First-principles data

a-Sn14Zn13.6Al12.4O60.1 / r²SCAN+rVV10 (remark: a learned potential made the glass) / mass density (ρ) 5.374 g/cc / modulus of elasticity 128 GPa / mean coordination of the cations 5.02 / average bond length d_avg 1.974 angstrom / energy of formation from the elements -2.15 eV per atom
amorphous Zn68Ga20In12 oxide / DFT (r2SCAN) (remark: a learned potential made the glass) / zero-frequency dielectric constant 12.7